GaN (P63mc) with B on 6.25% of the Ga sites (2.7×10²¹ cm⁻³), periodic array of neutral dopants, at the undoped r2SCAN lattice, site symmetry 3m; r2SCAN meta-GGA (remark: not checked against measurements); mean B nearest-neighbour bond length: 1.703 Å; smallest interatomic separation between B and its nearest neighbors (NN): 1.633 Å; longest bond length around B: 1.726 Å; displacement of the B atom from its ideal lattice site: 0.05 Å; average first-nearest-neighbor (1NN) distance at the host site prior to substitution: 1.948 Å
the aqueous cleavage of the Si-Br bond of Si(SiH3)3-Br (a cluster model of silicon after a halogen's etch) by HF2⁻, 1 further explicit water, etchant at 1 mol/L, associative path; LC-ωPBE-D3(BJ)/SMD//B3LYP-D4 (remark: this method missed its lab check; with so few waters the separated reactants lie too high, so the etchant seems too reactive); free energy of the pre-reaction complex with respect to the isolated reactants at 25 °C: 35.3 kJ mol⁻¹; Gibbs free energy of the intermediate (adduct) relative to the separated reactants at 25 °C: 0.6 kJ mol⁻¹; relative free energy of the product complex (PC) at 25 °C, with the sum of the isolated reactants set to zero: -20.7 kJ mol⁻¹
zinc-blende InP (F-43m), Si on In's site next to a vacancy of In, charge -1, spin 1/2, about C1 symmetry, nucleus: In with 4 P at 2.54 to 2.57 Å, 2.55 Å from the atom with the most spin; HSE06 hybrid DFT (remark: the isotropic part lacks core polarization); A_iso(¹¹⁵In): -96.1 MHz; axial component of the ¹¹⁵In hyperfine tensor, (A∥ − a_iso)/2: 2.79 MHz
W_Hf near the interface of monolayer WSe2 capped with amorphous HfO2, 5.9 Å from interface 1 in a-HfO2, coordinated by 7 O; HSE06+D3(BJ) (remark: one site in one model); net spin moment, q = -1: 1 μ_B; length of the shortest bond formed by the W atom, with O, charge state -1: 2.064 Å; IAO partial charge on W (charge state -1): 1.32 e; maximum Hirshfeld spin moment on a single atom (W), charge state -1: 0.85 μ_B